Calculated properties

[r2SCAN] Au-Ag-Zn compound Au₁₂AgZn₃ (space group #123), neutral vacancy on the gold sublattice (site 4 of 5), supercell size: 32 atoms: average displacement of first-nearest-neighbor atoms away from the defect site = -0.080 Å, maximum host-atom displacement Δr_max = 0.313 Å
[r2SCAN] magnesium cadmium zinc telluride (Mg₂CdZnTe₄) (space group #8), neutral cadmium-on-zinc antisite defect, supercell size: 32 atoms: average displacement of first-nearest-neighbor atoms away from the defect site = 0.153 Å, maximum host-atom displacement Δr_max = 0.155 Å
[r2SCAN+D3(BJ)] niobium tungsten rhenium selenide (NbW₂ReSe₈) (space group #44), neutral vacancy on the selenium sublattice (site 4 of 4), supercell size: 24 atoms: average displacement of first-nearest-neighbor atoms away from the defect site = -0.046 Å, maximum host-atom displacement Δr_max = 0.073 Å
[r2SCAN] strontium vanadium oxide (SrV₂O₅) (space group #11), neutral vacancy on the oxygen sublattice (next to 1 V), supercell size: 32 atoms: average displacement of first-nearest-neighbor atoms away from the defect site = 0.310 Å, maximum host-atom displacement Δr_max = 0.311 Å
[r2SCAN] Yb-Cu compound YbCu₂ (space group #194), neutral vacancy on the copper sublattice (site 1 of 2), supercell size: 36 atoms: average displacement of first-nearest-neighbor atoms away from the defect site = 0.024 Å, maximum host-atom displacement Δr_max = 0.035 Å
[r2SCAN] V-Pt-In compound V₆PtIn (space group #200), neutral vacancy on the indium sublattice, supercell size: 32 atoms: average displacement of first-nearest-neighbor atoms away from the defect site = -0.124 Å, maximum host-atom displacement Δr_max = 0.124 Å
[r2SCAN] NbCo2Al3 (space group P4/mmm), neutral Co vacancy, 24-atom cell: average displacement of first-nearest-neighbor atoms away from the defect site = -0.064 Å, maximum host-atom displacement Δr_max = 0.072 Å
[r2SCAN] Ba3NiSb2O9 (space group P-3m1), neutral O vacancy (next to 1 Ni and 1 Sb), 30-atom cell: average displacement of first-nearest-neighbor atoms away from the defect site = 0.045 Å, maximum host-atom displacement Δr_max = 0.247 Å
[r2SCAN+D3(BJ)] cadmium mercury sulfide (CdHg₂S₃) (space group #5), neutral vacancy on the mercury sublattice, supercell size: 24 atoms: average displacement of first-nearest-neighbor atoms away from the defect site = 0.424 Å, maximum host-atom displacement Δr_max = 0.960 Å
[r2SCAN] N₂PZr₄ (space group #63), neutral vacancy on the phosphorus sublattice, supercell size: 28 atoms: average displacement of first-nearest-neighbor atoms away from the defect site = -0.066 Å, maximum host-atom displacement Δr_max = 0.155 Å
[HSE06] GeO₈TiZr₂ (space group #12), neutral vacancy on the zirconium sublattice, supercell size: 36 atoms: average displacement of first-nearest-neighbor atoms away from the defect site = 0.200 Å, maximum host-atom displacement Δr_max = 0.486 Å
[r2SCAN] Ti-Ir-Al compound TiIrAl₃ (space group #221), neutral vacancy on the iridium sublattice, supercell size: 30 atoms: average displacement of first-nearest-neighbor atoms away from the defect site = 0.006 Å, maximum host-atom displacement Δr_max = 0.064 Å
[PBEsol] Ti-Ir-Co compound Ti₃IrCo₂ (space group #123), neutral vacancy on the titanium sublattice (13-fold site), supercell size: 24 atoms: average displacement of first-nearest-neighbor atoms away from the defect site = -0.021 Å, maximum host-atom displacement Δr_max = 0.112 Å
[r2SCAN] ZnB2CrO6 (space group R-3), neutral B vacancy, 40-atom cell: average displacement of first-nearest-neighbor atoms away from the defect site = 0.223 Å, maximum host-atom displacement Δr_max = 0.237 Å
[r2SCAN] Ge₄Si₃Sn (space group #6), neutral vacancy on the tin sublattice (site 2 of 2), supercell size: 32 atoms: average displacement of first-nearest-neighbor atoms away from the defect site = -0.264 Å, maximum host-atom displacement Δr_max = 0.525 Å
[r2SCAN] rubidium potassium silver phosphide (RbKAgP) (space group #11), neutral vacancy on the phosphorus sublattice, supercell size: 32 atoms: average displacement of first-nearest-neighbor atoms away from the defect site = -0.012 Å, maximum host-atom displacement Δr_max = 0.213 Å
[r2SCAN] Sr-Ca-Pd-In compound Sr₂CaPd₄In₃ (space group #115), neutral vacancy on the palladium sublattice (site 2 of 3), supercell size: 30 atoms: average displacement of first-nearest-neighbor atoms away from the defect site = -0.254 Å, maximum host-atom displacement Δr_max = 0.259 Å
[r2SCAN] Ge₄S₂SeTe (space group #160), neutral germanium-on-sulfur antisite defect (site 1 of 2), supercell size: 32 atoms: average displacement of first-nearest-neighbor atoms away from the defect site = -0.065 Å, maximum host-atom displacement Δr_max = 0.125 Å
[r2SCAN] Cd₃MgSTe₃ (space group #160), neutral vacancy on the tellurium sublattice (next to 1 Cd and 3 Mg), supercell size: 32 atoms: average displacement of first-nearest-neighbor atoms away from the defect site = -0.308 Å, maximum host-atom displacement Δr_max = 1.176 Å
[r2SCAN] BBrCl₄Sc₄ (space group #12), neutral boron-on-chlorine antisite defect (4-fold site), supercell size: 30 atoms: average displacement of first-nearest-neighbor atoms away from the defect site = -0.314 Å, maximum host-atom displacement Δr_max = 0.657 Å
[r2SCAN] magnesium cadmium zinc oxide (MgCdZn₂O₄) (space group #111), neutral vacancy on the magnesium sublattice, supercell size: 32 atoms: average displacement of first-nearest-neighbor atoms away from the defect site = 0.266 Å, maximum host-atom displacement Δr_max = 0.310 Å
[r2SCAN] V-Mo-Fe compound V₆MoFe (space group #123), neutral iron-on-vanadium antisite defect (site 2 of 3), supercell size: 32 atoms: average displacement of first-nearest-neighbor atoms away from the defect site = -0.029 Å, maximum host-atom displacement Δr_max = 0.029 Å
[r2SCAN] La-Ru-Al compound La₂Ru₂Al (space group #71), neutral lanthanum-on-aluminum antisite defect, supercell size: 35 atoms: average displacement of first-nearest-neighbor atoms away from the defect site = 0.221 Å, maximum host-atom displacement Δr_max = 0.259 Å
[r2SCAN+rVV10] NbS₆Se₂W₃ (space group #187), neutral vacancy on the sulfur sublattice (site 1 of 3), supercell size: 36 atoms: average displacement of first-nearest-neighbor atoms away from the defect site = -0.024 Å, maximum host-atom displacement Δr_max = 0.050 Å